Simulation summary

| Crystal | System | Functional | Remark | Result |
|---|---|---|---|---|
| an isolated pair of neutral Na and S atoms | lowest electronic state found, relative to the separate atoms | scalar-relativistic Hartree-Fock | not checked against measurements | interaction energy ΔE_int at 0.125 Å 9086.5 eV; interaction energy ΔE_int at 0.15 Å 6700.7 eV; interaction energy ΔE_int at 0.2 Å 3947.8 eV; interaction energy ΔE_int at 0.25 Å 2483.9 eV; interaction energy ΔE_int at 0.3 Å 1653.0 eV; interaction energy ΔE_int at 0.35 Å 1159.5 eV |
| gas-phase dissociative ionization e⁻ + MoO2(OMe)2 → MoO(OMe)2 + O⁺ + 2 e⁻ | - | B2GP-PLYP-D3(BJ)//ωB97X-D3(BJ) | not checked against measurements; a ground state's spin is unsure | thermodynamic energy threshold E_thr at 0 K 20.45 eV |
| Si(100)-(2×1), with one H on each dimer atom, carrying the product of Si-H* + RuCpEt(CO)2 → Si-RuEt(CO)2* + CpH | H2 adsorbed, 1.18 nm² cell | r2SCAN+rVV10 | includes a rearrangement of the surface | Δμ per cell on adsorption (positive for positive end outward) 0.68 e Å; zero-point energy correction to the adsorption energy 0.13 eV; harmonic ΔS of adsorption at 250 °C and 1 bar -121 J/(mol K) |
| bare ruthenium(0001) | reaction Hf(NMe2)4 → Hf(NMe2)4* (between the inhibitors; Hf(NMe2)4 = tetrakis(dimethylamido)hafnium) at a full inhibitor layer of 1,2,4-triazole (bound by triazole → C2H3N3*; 3.8 per nm²), less one molecule per cell,, 1.57 nm² cell | r2SCAN+rVV10 | not checked against measurements; the inhibitors move aside, over an unknown barrier; the top may be a constrained point on the way into the layer | apparent activation energy relative to the separated reactants -0.95 eV; ETS − EIS, with the adsorbed state as initial state (IS) 0.11 eV |
| amorphous InZnO_x (In/Zn = 1/3) | O atom (neighbours Zn at 1.95 Å (which has 4 O), Zn at 2.07 Å (4 O), Zn at 2.08 Å (4 O), In at 2.11 Å (5 O); 2.44 Å from the defect) at an O vacancy (charge 0; the missing O was bonded to 3 In and 1 Zn; nearest metals In at 2.0 Å, In at 2.0 Å, In at 2.7 Å, Zn at 2.7 Å and Zn at 2.9 Å) | DFT-r2SCAN | such values missed their lab check; a learned potential made the glass; it may ionize in a larger cell | ¹⁷O C_Q 2.08 MHz; quadrupole asymmetry parameter η 0.18 |
| hydroxylated m-HfO2(-111) with terminal and bridging OH coverages of 2.3 and 2.3 nm⁻² | C atom (bonded to 2 O and C, and to O of the surface) of intact adsorbed CF3COOH, coverage 0.76 per nm² | r2SCAN ΔSCF on r2SCAN+rVV10 geometries | its lab check passed, but had no case like this; at best metastable, as a reacted form is lower; a bond of the surface opens | C 1s binding energy (referenced to the vacuum level of the adsorbate-free surface, calibrated to one measured line) 294.50 eV |
| reaction star-C4* → CCC* + C* on Al/Sc-terminated Al3Sc(111) | star-C4: three bare carbon atoms around a fourth | harmonic transition-state theory on rev-vdW-DF2 | this method missed its lab check on barriers; an adsorbed atom has sunk below the surface | common logarithm of the rate constant of the back reaction in s⁻¹ per site, at 300 °C and unit coverages -7.7 |
| first transition state in the aqueous cleavage of the Ge-Ge bond of GeH(GeH3)(SiH3)-GeH3 (a cluster model of SiGe) by water | 3 further explicit waters, in pure water, direct path with no adduct; at this point: 2 Ge-O bonds form and Ge-Ge breaks | B3LYP-D4/C-PCM | - | Ge–Ge(leaving group) distance 3.991 Å; magnitude of the unstable-mode frequency 48 cm^-1 |
| gaseous SiOI | name: iodooxosilicon | ωB97M-V without VV10//ωB97X-D3(BJ) | not checked against measurements | average static electronic dipole polarizability 9.98 Å³ |
| reaction Ti(CH3)2Cp2* → Ti(cyclo[CCHCHCHCH])(CH3)2(Cp)* + H* on Si-terminated C54-TiSi2(111) | - | optB88-vdW//rev-vdW-DF2 | the same calculation in rev-vdW-DF2 missed its lab check | transition-state energy relative to the adsorbed reactant 1.14 eV; transition-state energy referenced to the vapor-phase reactant 0.33 eV |
| further O atom added to Ir(111) with an existing O coverage of 5.8 atoms nm⁻² | 1.03 nm² cell | r2SCAN+rVV10//rev-vdW-DF2 | the same calculation in rev-vdW-DF2 missed its lab check on clean surfaces | E_form using H2O gas and H2 gas as references 0.80 eV; change in adsorption energy relative to the clean surface (positive = weaker binding) 0.38 eV |
| m-zirconium dioxide | native oxygen interstitial, charge +1, spin 1/2, about C1 symmetry, nucleus: Zr with 8 O at 2.07 to 2.59 Å, 2.59 Å from the atom with the most spin | DFT-HSE06 | this charge is never the stable one; the isotropic part is numerically unsure by about 3 MHz; the isotropic part lacks core polarization | isotropic ⁹¹Zr HFCC 3.02 MHz |